When a (112̄) slab of CdAg₂SiSe₃S (Cm) is calculated with r²SCAN+rVV10, the surface energy is 0.5 J/m².